DFT results

r2SCAN+SOC run on Ti2NbTa2C5 (space group R-3m), neutral vacancy on the Ti sublattice (VTi), periodic cell with 40 atoms finished: electronic density of states near the Fermi level (within about 0.4 eV) = 0.263 states/eV per atom
GGA-PBEsol run on V5Au (space group Cmmm), neutral vacancy on the Au sublattice (v_{Au}), periodic cell with 24 atoms finished: electronic density of states near the Fermi level (within about 0.4 eV) = 1.136 states/eV per atom
optB86b-vdW run on Sc2TiB6 (space group P-31m), Hf on the Sc site (HfSc), 1 of 12 replaced finished: electronic density of states near the Fermi level (within about 0.4 eV) = 0.263 states/eV per atom
r2SCAN+SOC run on Sc5Al3 (space group C2/m), Ga on the Al site (GaAl) (next to 12 Sc), 1 of 12 replaced finished: electronic density of states near the Fermi level (within about 0.4 eV) = 0.932 states/eV per atom
optB88-vdW run on La2Ru2GeSi (space group P4mm) finished: electronic density of states near the Fermi level (within about 0.4 eV) = 0.690 states/eV per atom
r2SCAN+SOC run on Ba5Rh2Au (space group Fmmm), neutral vacancy on the Rh sublattice (VRh) (site 2 of 2), periodic cell with 32 atoms finished: electronic density of states near the Fermi level (within about 0.4 eV) = 0.666 states/eV per atom
optB88-vdW run on Sc12FeAl3 (space group P4/mmm) finished: electronic density of states near the Fermi level (within about 0.4 eV) = 1.365 states/eV per atom, spin polarisation in the vicinity of the Fermi level = -3.42 %, largest local magnetic moment (spin contribution) = 2.485 μB
GGA-PBEsol run on Sr2CaIr (space group Pnma) finished: electronic density of states near the Fermi level (within about 0.4 eV) = 0.541 states/eV per atom, G_Hill = 17.75 GPa, VRH Young's modulus = 44.68 GPa, Voigt-Reuss-Hill Poisson ratio ν_VRH = 0.259, vL (polycrystal) = 3.211 km/s, transverse wave speed cT in a polycrystalline solid = 1.832 km/s